alpha-alumina in R-3c, P_O, charge +1, atom: Al with 5 O at 1.74 to 2.28 Å and 1 P at 2.20 Å, 2.2 Å from the defect by DFT-r2SCAN -> Al Bader charge q (ground state) 2.47 e, Bader charge difference Δq of Al (defective minus pristine crystal) -0.04 e